First-principles data

Q: What does LDA give for Si2CGe(11-20) (P3m1, no. 156) (6.8 Å film)?
A: The ionization energy is 4.66 eV.

Task: estimate the PET-OMAD-S+D3(BJ) (machine-learned potential) result for a neutral Te-site vacancy (site 5 of 6) in BiSb3Te6 (Cm, no. 8) (30-atom cell, from the pure elements).
Answer: defect formation energy 1.48 eV

Task: estimate the PBE0@PBE result for ditantalum pentoxide(010) (Pmmn, no. 59) (13.0 Å film) (remark: doubtful: the cell's symmetry or starting geometry may have kept it from a lower structure).
Answer: electron affinity 3.74 eV
When Ta2O5 (phase not stated) is measured, the electron affinity is 3.3 eV.

Task: estimate the r2SCAN result for L12 TiCo3(111) (4.1 Å film) (remark: doubtful).
Answer: work function 4.65 eV

Task: estimate the r2SCAN result for LaNi2Si(11-20) (R-3m, no. 166) (8.0 Å film).
Answer: surface energy 1.53 J/m2

Task: estimate the MACE-MPA-0 (machine-learned potential) result for AlInSb2 (P-4m2).
Answer: volume 32.8 Å³/atom

Q: What does LDA give for a neutral Ir-site vacancy in C15 YIr2 (24-atom cell, Ir-rich) (remark: doubtful: it includes the strain energy of another functional's geometry)?
A: The defect formation energy is 2.93 eV.

Task: estimate the PBE result for a thin (100)-oriented layer of WGeSi (about 8 Å thick, with Pt for the outermost Ge).
Answer: theoretical band gap 0.00 eV

Q: What does PBEsol give for Bi replacing Te (site 2 of 4) in diantimony tritelluride (Immm, no. 71) (8.33% Bi)?
A: The density of states within about 0.4 eV of the Fermi level is 0.575 states/eV per atom.

Q: What does PBE+rVV10L give for a 2D sheet of ordered Ta0.5Nb0.5SeTe?
A: The density of states within about 0.4 eV of the Fermi level is 0.708 states/eV per atom.

Task: estimate the PET-OMat-S (machine-learned potential) result for a (001)-oriented surface of altaite (lead monotelluride) (16.1 Å film).
Answer: surface energy 0.14 J/m2

Q: What does LDA give for LiBSe2(11-20) (P3m1, no. 156) (8.8 Å film)?
A: The surface energy is -0.21 J/m2.